{"formula": "a-InGaZnO4 (low density, 4.75 g/cc)", "case": "O atom (bonded to 1 In, 1 Ga and 1 Zn at 1.81 to 2.10 Å), pristine structure from quench run 3", "xc": "HSE06 on r²SCAN geometries", "remark": "such values missed their lab check; a learned potential made the glass", "¹⁷O C_Q [MHz]": 4.59}